At the MS-PBEl level, Hg6S2Se5Zn [R3m] shows a calculated band gap of 0.00 eV.
At the MACE-MPA-0 (machine-learned potential) level, Li2NaInCl6 (lithium sodium indium chloride) [R3] shows a min. optical phonon freq. at Γ (imag. as negative) of 76.44 1/cm.
At the r2SCAN+D3(BJ) level, SSeZr [P2/m] shows a mean distance d_avg of the 6 nearest atoms from the Zr site of 2.626 angstrom.
At the PET-MAD-S 1.6 (machine-learned potential) level, CsCdSb (cesium cadmium antimonide) [P4/nmm] (remark: without LO-TO splitting) shows a maximum zone-center phonon frequency (no LO-TO splitting) of 135 1/cm.
At the PBEsol level, Ir3Li3Si2SnTi3 [Imm2] ((100) in-plane biaxial strain of +0.75%) shows a calculated smallest valence-to-conduction band gap at the same k-point of 1.071 eV.
At the optB86b-vdW level, the Sc-Ti-Nb-In compound Sc4TiNbIn6 [I4/mmm] shows a density of states within about 0.4 eV of the Fermi energy of 0.845 states/eV per atom and a max. atomic spin moment ms of 0.000 Bohr magnetons.
At the HSEsol level, In2Ga5P7 (indium gallium phosphide) [R3m] shows a calculated band gap of 1.73 eV.
According to r2SCAN, Ga6Si5 [R-3c] has a D_calc of 4.467 g cm⁻³, an average distance from each atom to its closest neighbor of 2.442 angstrom, a unit-cell edge length a of 11.27 angstrom, a c-axis length of 11.33 angstrom and a mean distance d_avg of the 5 nearest atoms from the Ga site of 2.556 angstrom.
According to PET-OMat-S (machine-learned potential), Al7AsN2P4 [R3m] (with the lattice vectors of Ga7N2P4As) (remark: without LO-TO splitting) has a maximum zone-center phonon frequency (no LO-TO splitting) of 683 1/cm.
According to PBEsol, the Ti-Zn-Sn compound Ti2ZnSn [I4/mmm] has a volume of 16.6 Å³/atom.
At the MACE-MPA-0 (machine-learned potential) level, CaFMgO4P [C2/c] (applied [100]–[010] shear of +3.38%) shows an E_strain of 1.037 meV atom⁻¹ and a stress in shear of 1.405 GPa.
At the r2SCAN level, Sn11C (tin carbide) [P3m1] shows a D_calc of 5.677 g cm⁻³, an average distance from each atom to its closest neighbor of 2.681 angstrom, a unit-cell edge length a of 4.471 angstrom, a c-axis length of 22.27 angstrom and an average distance from the Sn site to its first coordination shell of 2.777 angstrom.
According to r2SCAN+D3(BJ)-ATM, ordered Ba0.5Sr0.5In2O4 [P-31m] has a direction-averaged hole mass mh (harmonic mean) of 3.196 mₑ.
At the r2SCAN level, ScAlWO6 (scandium aluminum tungsten oxide) [P-31c] shows a calculated band gap of 3.32 eV.
According to r2SCAN+SOC, HgPb4Se4Te [I4/m] has a density of states within about 0.2 eV of the Fermi energy of 0.142 states/eV per atom.
According to GAM, GeSi4Sn [I-4m2] (applied [110]–[001] shear of +3.6%) has an E_strain of 6.180 meV atom⁻¹ and a stress in shear of 2.389 GPa.